According to transition-state theory on optB88-vdW//r2SCAN+rVV10, the reaction Ru(acac)2(CO)2 → Ru(acac)2(CO)* + CO (Ru(acac)2(CO)2 = bis(acetylacetonato)dicarbonylruthenium) at a full inhibitor layer of (dimethylamino)trimethylsilane (bound by SiMe3(NMe2) + H* → SiC3H9* + C2H7N; 2.8 per nm²), less one molecule per cell, on amorphous SiO<sub>2</sub> with 4.1 OH/nm² (1.45 nm² cell, gas at 10 Pa) (remark: not checked against measurements; an unconfirmed saddle; crowded by its periodic images; one patch of a glass that a learned potential made; the slab has a lower form; with estimated vibrations) has a log k (base 10, k in s⁻¹) for the surface reaction from the adsorbed state at 250 °C of -7.5.
According to transition-state theory on ωB97M-V//r2SCAN+rVV10, the reaction W(CO)6 → WC6O6* (in which the surface's Si-N bond parts) on amorphous Si<sub>3</sub>N<sub>4</sub> with surface densities of 4.3 NH<sub>2</sub> and 4.3 NH per nm² (1.16 nm² cell, gas at 10 Pa) (remark: r2SCAN+rVV10 missed its lab check on sticking probabilities; its edge-sharing tetrahedra may be unusually reactive; one patch of a glass that a learned potential made; the slab has a lower form) has a log k (base 10, k in s⁻¹) for the surface reaction from the adsorbed state at 250 °C of -2.3.
According to transition-state theory on rev-vdW-DF2//r2SCAN+rVV10, the reaction Ru(tmm)(CO)3 → Ru(tmm)(CO)2* + CO (Ru(tmm)(CO)3 = tricarbonyl(trimethylenemethane)ruthenium) at a full inhibitor layer of trimethoxy(propyl)silane (bound by Si(nPr)(OMe)3 + H* → SiC5H13O2* + CH4O; 2.5 per nm²) on amorphous HfO<sub>2</sub> with 6.7 OH/nm² (1.19 nm² cell, gas at 10 Pa) (remark: not checked against measurements; from a constrained structure, not a true saddle; one patch of a glass that a learned potential made; with estimated vibrations) has a log k (base 10, k in s⁻¹) for the surface reaction from the adsorbed state at 250 °C of -36.8.